Simulation summary

* Ca3ZnAl3Ge2 (No. 189), (10-10) face, 12.1 Å thick film: r2SCAN+SOC DOS near EF (about ±0.2 eV) 0.236 states/eV per atom
* MoIr4Cu3Al4 (No. 5), (100) face, 12.2 Å thick film: r2SCAN+SOC DOS near EF (about ±0.2 eV) 0.520 states/eV per atom
* Ti7Mn2 (No. 12), (001) face, 17.9 Å thick film: DFT-LDA DOS near EF (about ±0.2 eV) 1.216 states/eV per atom
* MoIr5 (No. 12), (010) face, 5.8 Å thick film: r2SCAN+D3(BJ)-ATM DOS near EF (about ±0.2 eV) 1.113 states/eV per atom